DFT results

## a free-standing (100) film of 7 cation layers cut from polar orthorhombic (Pca21) ZrO2, polar axis c, bare
r2SCAN+rVV10 results
remark: the same calculation in HSE06 missed its lab check; the k-mesh can miss a band edge
mean bulk-based ionization potential (IP) of the top and bottom surfaces: 7.79 eV

## polar o-phase (Pca21) HfO2 (001) film with 6 layers of metal ions and vacuum on both sides, polar axis along c, uptake of 2 H2O per face per 26 Å² cell, face polarity as cut
r2SCAN+rVV10 results
remark: not checked against measurements; the film left that phase as it relaxed, and what it became depends on the search; sensitive to the arrangement of H; the k-mesh can miss a band edge
ionization energy (IE) of the surface toward which the polarization points: 7.04 eV
ionization energy (IE) at the face with negative polarization charge: 7.04 eV
χ (P⁺ surface): 2.39 eV
E_vac − E_CBM at the negative polar face: 2.38 eV
calculated band gap (counting any surface states): 4.7 eV

## a free-standing (001) film of 6 cation layers cut from brookite (Pbca) TiO2, indexed on a 9.2 × 5.4 × 5.1 Å cell, at +2% biaxial strain, bare
r2SCAN+rVV10 results
remark: not checked against measurements; the k-mesh can miss a band edge
ionisation energy (mean of both faces): 7.55 eV
electron affinity averaged over both surfaces: 4.70 eV
calculated band gap (counting any surface states): 2.9 eV

## unsupported (100) nanosheet comprising 8 cationic layers of t-Hf0.5Zr0.5O2 (P42/nmc), indices in the a, b, c = 3.6, 3.6, 5.2 Å setting, Hf/Zr alternating plane by plane, after adsorption of 2 H2O per side per 37 Å² cell
one-shot HSE06 on r2SCAN+rVV10 orbitals and geometries results
remark: this method missed its lab check; sensitive to the arrangement of H; the k-mesh can miss a band edge
mean bulk-based ionization potential (IP) of the top and bottom surfaces: 6.31 eV

## unsupported ultrathin film of alpha-phase Al2O3 (corundum, R-3c) consisting of 7 cation layers parallel to (0001), indexed on a 4.8 × 4.8 × 13.0 Å cell, 2×2 cell, bare, doped with 1 Y for Al per 78 Å² cell, dopants in the outermost cation layer
r2SCAN+rVV10 results
remark: not checked against measurements; the k-mesh can miss a band edge
ionisation potential of the dopant-side surface: 5.15 eV
VBM depth below the far-side vacuum level: 6.52 eV
electron affinity (EA) at the face closest to the dopants: 0.98 eV
electron affinity of the far surface: 2.35 eV
calculated band gap (counting any surface states): 4.2 eV

## polar o-phase (Pca21) ZrO2 (001) film with 6 layers of metal ions and vacuum on both sides, polar axis c, 1×2 cell, with 2 × (OH⁻ added on the positive face and H⁺ added on the negative face), doped with 1 Ge for Zr per 53 Å² cell, dopants in the middle layers
r2SCAN+rVV10 results
remark: not checked against measurements; sensitive to the arrangement of H; the k-mesh can miss a band edge
ionization energy (IE) of the surface toward which the polarization points: 6.95 eV
ionization energy (IE) at the face with negative polarization charge: 5.17 eV
χ (P⁺ surface): 3.56 eV
E_vac − E_CBM at the negative polar face: 1.78 eV
calculated band gap (counting any surface states): 3.4 eV

## polar o-phase (Pca21) Hf0.5Zr0.5O2 (001) film with 6 layers of metal ions and vacuum on both sides, polar axis c, Hf and Zr in alternate planes, 1×2 cell, with 2 × (OH⁻ added on the positive face and H⁺ added on the negative face), doped with 1 La for Hf and 1 interstitial H per 53 Å² cell, dopants in the outermost cation layer at the polarization's negative face
r2SCAN+rVV10 results
remark: not checked against measurements; sensitive to the arrangement of H; the k-mesh can miss a band edge
ionization energy (IE) of the surface toward which the polarization points: 6.83 eV
ionization energy (IE) at the face with negative polarization charge: 5.37 eV
χ (P⁺ surface): 2.63 eV
E_vac − E_CBM at the negative polar face: 1.17 eV
calculated band gap (counting any surface states): 4.2 eV

## polar o-phase (Pca21) HfO2 (100) film with 6 layers of metal ions and vacuum on both sides, polar axis c, 1×2 cell, bare, doped with 1 Al for Hf and 1 interstitial H per 51 Å² cell, dopants in the middle layers
r2SCAN+rVV10 results
remark: not checked against measurements; the doped film is only metastable; the k-mesh can miss a band edge
ionization energy of the surface with the higher vacuum level: 7.67 eV
ionization potential (IP) at the face with the lower vacuum level: 7.59 eV
EA (higher-vacuum-level surface): 3.36 eV
electron affinity relative to the lower of the film's two vacuum levels: 3.28 eV
calculated band gap (counting any surface states): 4.3 eV

## free-standing (110) film of 5 cation layers cut from zinc blende (F-43m) ZnO, pristine surface, indexed using lattice parameters 4.5, 4.5 and 4.5 Å
HSE06 on r2SCAN+rVV10 geometries results
remark: this method missed its lab check; the k-mesh can miss a band edge
mean bulk-based ionization potential (IP) of the top and bottom surfaces: 7.06 eV

## polar o-phase (Pca21) ZrO2 (001) film with 6 layers of metal ions and vacuum on both sides, polar axis c, 1×2 cell, with 2 × (OH⁻ added on the positive face and H⁺ added on the negative face), doped with 1 Al for Zr and 1 interstitial H per 53 Å² cell, dopants in the outermost cation layer at the polarization's negative face
r2SCAN+rVV10 results
remark: not checked against measurements; sensitive to the arrangement of H; the k-mesh can miss a band edge
ionization energy (IE) of the surface toward which the polarization points: 6.65 eV
ionization energy (IE) at the face with negative polarization charge: 7.15 eV
χ (P⁺ surface): 2.66 eV
E_vac − E_CBM at the negative polar face: 3.16 eV
calculated band gap (counting any surface states): 4.0 eV

## isolated MgO(210) slab of 11 cation planes built from the B1 (Fm-3m) phase, pristine surface
r2SCAN+rVV10 results
remark: the same calculation in HSE06 missed its lab check; the k-mesh can miss a band edge
mean bulk-based ionization potential (IP) of the top and bottom surfaces: 5.68 eV

## a free-standing (110) film of 8 cation layers cut from cubic (fluorite, Fm-3m) CeO2, bare
r2SCAN+rVV10 results
remark: the same calculation in HSE06 missed its lab check; the k-mesh can miss a band edge
mean bulk-based ionization potential (IP) of the top and bottom surfaces: 5.51 eV

## unsupported ultrathin film of alpha-phase Ga2O3 (corundum, R-3c) consisting of 14 cation layers parallel to (01-12), pristine surface, indexed using lattice parameters 5.0, 5.0 and 13.4 Å
one-shot HSE06 on r2SCAN+rVV10 orbitals and geometries results
remark: this method missed its lab check; the k-mesh can miss a band edge
mean bulk-based ionization potential (IP) of the top and bottom surfaces: 8.10 eV

## freestanding Al2O3 thin film with (001) surfaces and 6 cation layers derived from the bulk θ structure (C2/m), indices based on a 11.8 × 2.9 × 5.6 Å unit cell, 2×1 supercell, coverage of 3 HF per 34 Å² on each side
r2SCAN+rVV10 results
remark: not checked against measurements; some molecules are loosely bound and turn easily; sensitive to the arrangement of H; the k-mesh can miss a band edge
ionisation energy (mean of both faces): 8.55 eV
electron affinity averaged over both surfaces: 2.76 eV
calculated band gap (counting any surface states): 5.8 eV